calcium tartrate [C2221] was studied in r²SCAN (remark: without LO-TO splitting), where its ω_max(Γ) equals 3258 1/cm.
AgPt2Se3 [P-3m1] was studied in r²SCAN (remark: without LO-TO splitting), where its ω_max(Γ) equals 235 1/cm.
Within r2SCAN+U, MgFeP4O12 [C2/c] (remark: without LO-TO splitting) is found to have an ω_max(Γ) of 1339 1/cm.
RbErO2 [R-3m] was studied in r²SCAN (remark: without LO-TO splitting), where its ω_max(Γ) equals 492 1/cm.
K3CuS2 [R-3c] was studied in r2SCAN+rVV10 (remark: without LO-TO splitting), where its ω_max(Γ) equals 418 1/cm.
Within r2SCAN+U, Sr3FeGe2O9 [P-3m1] (remark: has imaginary modes; without LO-TO splitting) is found to have an ω_max(Γ) of 776 1/cm.
Within r²SCAN, KSbO3-type Bi3Ru3O11 (remark: without LO-TO splitting) is found to have an ω_max(Γ) of 686 1/cm.
Within r²SCAN, SrP8N14 [Cmcm] (remark: without LO-TO splitting) is found to have an ω_max(Γ) of 1580 1/cm.
Ba3SnTeS4 [Cmcm] was studied in r2SCAN+rVV10 (remark: without LO-TO splitting), where its ω_max(Γ) equals 400 1/cm.
La2NiAlO6 [C2/m] was studied in r2SCAN+U (remark: without LO-TO splitting), where its ω_max(Γ) equals 711 1/cm.
CaCuScTeSe2 [Cmcm] was studied in r²SCAN (remark: without LO-TO splitting), where its ω_max(Γ) equals 260 1/cm.
Within r2SCAN+rVV10, C12H8AgF6N6P [P-1] (remark: has imaginary modes; without LO-TO splitting) is found to have an ω_max(Γ) of 3229 1/cm.